First-principles data

| formula | symmetry | system | theory | remark | formation enthalpy [eV per atom] | lab value |
|---|---|---|---|---|---|---|
| PtZrGe | P6_3mc, no. 186 | - | r2SCAN+SOC | - | -1.03 | - |
| Ga2Pd2La | P4/nmm, no. 129 | - | OFR2 | doubtful: it includes the strain energy of another functional's geometry | -0.84 | - |
| Au2In3 | P-3m1 | - | GGA-PBEsol | - | -0.17 | - |
| Y4CSeS | Imma | - | DFT-LDA | doubtful: it includes the strain energy of another functional's geometry | -1.32 | - |
| Ga2ZnBa8 | C2/m, no. 12 | - | HSE | doubtful: it includes the strain energy of another functional's geometry | -0.16 | - |
| Cu10NiCo5 | Amm2, no. 38 | - | PET-OMat-S (machine-learned potential) | - | 0.15 | - |
| GaZn2PN4 | I-4, no. 82 | - | DFT-LDA | doubtful: it includes the strain energy of another functional's geometry | -0.78 | - |
| GaAgPd2 | P4/mmm, no. 123 | - | HSE | doubtful: it includes the strain energy of another functional's geometry | -0.59 | - |
| ZrSn2F8 | C2/m, no. 12 | sheet, 1L | DFT-LDA | doubtful: it includes the strain energy of another functional's geometry | -3.08 | - |
| InGa3 | I4/mmm | - | GGA-PBEsol | - | 0.05 | - |
| PbSO3 | P2_1/m, no. 11 | - | r²SCAN | - | -1.45 | PbSO3 (phase not stated): formation enthalpy -669.9 kJ/mol (298 K) |
| SnGaFeZr6 | P-6, no. 174 | - | PET-OMat-S (machine-learned potential) | - | -0.40 | - |
| In3K2 | I4/mmm, no. 139 | - | r²SCAN | doubtful: it includes the strain energy of another functional's geometry | -0.26 | - |
| AgPtAu2Al4 | P21 | - | r2SCAN+SOC | doubtful: it includes the strain energy of another functional's geometry | -0.49 | - |
| Sn2Si5C6Ge | R3m, no. 160 | - | PET-MAD-S 1.6 (machine-learned potential) | - | 0.27 | - |
| Ga2Pd2Ba3 | Immm, no. 71 | - | PET-MAD-S 1.6 (machine-learned potential) | - | -0.62 | - |
| KNO2 | P2_1/c, no. 14 | - | HSE | - | -0.91 | KNO2 (monoclinic, Cm): formation enthalpy -370.2 kJ/mol, or -0.9592 eV/atom (298 K) |
| InMg3Zn2Nb6 | I4mm, no. 107 | - | GGA-PBEsol | - | 0.08 | - |
| Ga2Ni4ZrHf3Sb2 | C2, no. 5 | - | r²SCAN | - | -0.75 | - |
| MgSO4 | I4_1/amd, no. 141 | - | HSE | - | -1.95 | MgSO4 (orthorhombic): formation enthalpy -2.2195 eV/atom (298 K) |
| Cu3PtY4 | Pmm2, no. 25 | - | DFT-LDA | doubtful: it includes the strain energy of another functional's geometry | -0.49 | - |
| Pd4Ba8TeS3 | C2/m, no. 12 | - | r²SCAN | - | -1.36 | - |
| Ga4SbP3 | P6_3mc, no. 186 | - | r2SCAN+D3(BJ) | doubtful: it includes the strain energy of another functional's geometry | -0.39 | - |
| Hf4Zr2CO2 | C2/m | - | HSE | - | -1.42 | - |
| GaZn3Y3La | R3m, no. 160 | - | DFT-LDA | doubtful: it includes the strain energy of another functional's geometry | -0.39 | - |
| Cs5H4Br | C2/m, no. 12 | - | HSE | - | -0.52 | - |
| HoCd2 | P6/mmm | - | r²SCAN | doubtful: it includes the strain energy of another functional's geometry | -0.44 | - |
| Zr5Ge3N | P6_3/mcm, no. 193 | - | HSE | - | -1.19 | - |
| Sc4Ta2B3C | P1 | - | r²SCAN | - | -0.40 | - |
| PdRu4Ti5 | P4/mmm, no. 123 | - | HSE | doubtful: it includes the strain energy of another functional's geometry | -0.89 | - |
| Sr3Pd2Al9 | Immm | - | DFT-LDA | doubtful: it includes the strain energy of another functional's geometry | -0.47 | - |
| Ag3PdNi4 | Fmmm, no. 69 | - | MACE-MPA-0 (machine-learned potential) | - | 0.23 | - |